First-principles data

RuV4TaO12 (space group Cmmm) by PET-OMat-S (machine-learned potential) -> softest optical mode frequency at q = 0 (negative if unstable) -237.1 cm^-1